regular O atom near the interface of Al2O3 on cation-terminated In0.5Ga0.5As(001), 0.5 Å into the amorphous Al2O3 from interface 1, the upper cation-terminated (001) face of In0.5Ga0.5As against Al2O3, total charge +1, reaction: H in a bond of the channel → H on the interface's O / r2SCAN + harmonic transition-state theory (remark: one path at one site in one model; the bonds that change differ from those named; only H's modes are counted; no tunnelling; not checked against measurements) / kinetic isotope effect on the forward rate, hydrogen over deuterium (at 125 °C): 2.3 / kinetic isotope effect on the forward rate, hydrogen over deuterium (at 400 °C): 1.8
missing O atom near the interface of a GeO₂ film on Ge(001), 5.1 Å into the amorphous GeO2 from interface 2, total charge 0, reaction: Ge-Ge + H2O → Ge-OH + H-Ge / r2SCAN + harmonic transition-state theory (remark: one path at one site in one model; may include a change elsewhere in the stack; the top is that of the reactants' approach, before the bond breaks; only H's modes are counted, with one too many at the saddle; no tunnelling; not checked against measurements) / kinetic isotope effect on the forward rate, hydrogen over deuterium (at 125 °C): 1.1 / kinetic isotope effect on the forward rate, hydrogen over deuterium (at 400 °C): 1.0 / kinetic isotope effect on the reverse rate, hydrogen over deuterium (at 125 °C): 0.5 / kinetic isotope effect on the reverse rate, hydrogen over deuterium (at 400 °C): 0.7
a Ge dangling bond (backed by two Si and one Ge) near the interface of SiO2 on relaxed Si0.5Ge0.5(001), 0.5 Å into the Si0.5Ge0.5 from interface 2, total charge 0, reaction: Ge• + HF → Ge-F + H / r2SCAN + harmonic transition-state theory (remark: one path at one site in one model; the released atom ends up bonded, not free; only H's modes are counted; no tunnelling; not checked against measurements) / kinetic isotope effect on the forward rate, hydrogen over deuterium (at 125 °C): 4.6 / kinetic isotope effect on the forward rate, hydrogen over deuterium (at 400 °C): 2.5 / kinetic isotope effect on the reverse rate, hydrogen over deuterium (at 125 °C): 2.5 / kinetic isotope effect on the reverse rate, hydrogen over deuterium (at 400 °C): 1.9
O vacancy near the interface in HfO₂/SiO₂/Si(110), 0.9 Å into the amorphous HfO2 from interface 2, the first interface of SiO2 with HfO2, total charge +1, reaction: H in the O vacancy → the vacancy + H on a nearby anion / r2SCAN + harmonic transition-state theory (remark: one path at one site in one model; only H's modes are counted; no tunnelling; not checked against measurements) / kinetic isotope effect on the forward rate, hydrogen over deuterium (at 125 °C): 1.6 / kinetic isotope effect on the forward rate, hydrogen over deuterium (at 400 °C): 1.5
an O vacancy near the interface of nitrided SiO2 on the polar faces of 4H-SiC, 0.6 Å into the amorphous SiO2 from interface 2, the C face, (000-1), of 4H-SiC against nitrided SiO2, total charge +1, reaction: among the atoms of Si-H-C, a step that breaks C-H and forms C-Si and O-H / r2SCAN + harmonic transition-state theory (remark: one path at one site in one model; a more direct path may be much lower; only H's modes are counted; no tunnelling; not checked against measurements) / kinetic isotope effect on the forward rate, hydrogen over deuterium (at 125 °C): 2.7 / kinetic isotope effect on the forward rate, hydrogen over deuterium (at 400 °C): 2.0
SiO₂ on Si₀.₇₅Ge₀.₂₅(001) with the in-plane lattice parameter of the Si₀.₇₅Ge₀.₂₅ fixed to that of Si, Si dangling bond (backed by two Si and one Ge, a centre of the Pb family) near the interface, 0.9 Å into the Si0.75Ge0.25 from interface 1, total charge +1, reaction: Si-H → H in one of that atom's back bonds / r2SCAN + harmonic transition-state theory (remark: one path at one site in one model; a carrier stays in the bands, so the reacting atoms have another charge; only H's modes are counted, with one too many at the saddle; no tunnelling; the same calculation in HSE06 missed its lab check) / kinetic isotope effect on the forward rate, hydrogen over deuterium (at 125 °C): 1.0 / kinetic isotope effect on the forward rate, hydrogen over deuterium (at 400 °C): 1.0
single nitrogen vacancy near the interface of fully strained Al₀.₂₅Ga₀.₇₅N on (0001)-oriented GaN, 3.5 Å into the Al0.25Ga0.75N from interface 1, the Ga face, (0001), of GaN against Al0.25Ga0.75N, total charge +2, reaction: H in the N vacancy → the vacancy + H on a nearby anion / r2SCAN + harmonic transition-state theory (remark: one path at one site in one model; only H's modes are counted; no tunnelling; not checked against measurements) / kinetic isotope effect on the forward rate, hydrogen over deuterium (at 125 °C): 1.2 / kinetic isotope effect on the forward rate, hydrogen over deuterium (at 400 °C): 1.3 / kinetic isotope effect on the reverse rate, hydrogen over deuterium (at 125 °C): 4.1 / kinetic isotope effect on the reverse rate, hydrogen over deuterium (at 400 °C): 2.4